{"compound": "GaAlNP", "space_group": "#25", "method": "DFT-PBE", "longest distance from P to its first shell of neighbours [Å]": 2.318}
{"compound": "Ta₂Nb₂AsP₃", "space_group": "#5", "system": "-1% uniaxial strain along [010]", "method": "DFT-PBEsol", "longest distance from P to its first shell of neighbours [Å]": 2.553, "mean transverse strain [%]": 0.254}
{"compound": "Cr₂PAs", "space_group": "#31", "system": "+3% uniaxial strain along [010]", "method": "DFT-PBE", "longest distance from P to its first shell of neighbours [Å]": 2.824, "mean transverse strain [%]": -0.827}
{"compound": "GaAlP₂", "space_group": "#26", "system": "-1.2% uniaxial strain along [001]", "method": "DFT-PBEsol", "longest distance from P to its first shell of neighbours [Å]": 2.362, "mean transverse strain [%]": 0.240}